Calculated properties

DFT (r2SCAN) run on ordered NbAs₀.₂₅P₀.₇₅ [Pc, No. 7] finished: cell parameter a = 9.183 Å, lattice constant b = 4.767 Å, lattice parameter c = 6.239 Å
hybrid DFT (HSE06) run on AgAuCuSn, (010) film, about 9 Å thick (on the ordered crystal's own axes), with Pd for the outermost Ag (remark: doubtful) finished: average DOS within approximately ±0.2 eV of the Fermi level = 0.292 states/eV per atom
hybrid DFT (HSE06) run on Ta₃WRu₂ [P4/mmm, No. 123] finished: average DOS within approximately ±0.4 eV of the Fermi level = 0.572 states/eV per atom
HISS run on CoCr₂Se₄ [C2/m, No. 12], (001) surface, 10.9 Å film (remark: doubtful: the cells may differ in a second way, such as a distortion that only some of them made, so their differences needn't come from the stated change) finished: magnetic moment = 1.00 μB per atom
DFT (PBEsol) run on Al₂InAs₃ [Cmc2₁, No. 36] finished: electron band mass = 0.08 m_0
r2SCAN+D3(BJ)-ATM run on stannite silver zinc tin sulfide, substitutional O on the S site, 1 in 16 finished: energy of substitution = -0.59 eV
DFT (r2SCAN) run on FeAg₂CuO₄ [P2/m, No. 10] (remark: doubtful) finished: largest local magnetic moment (spin contribution) = 1.670 μ_B
r2SCAN+D3(BJ) run on Mo₂V₂S₃Se₅ [Pm, No. 6], substitutional Ta on the vanadium site (site 2 of 2), 1 in 4 finished: cell parameter a = 5.685 Å, lattice constant b = 3.278 Å, lattice parameter c = 12.53 Å, mean dopant-site bond length (CN = 6) = 2.505 Å, relative change in volume per atom = 1.788 %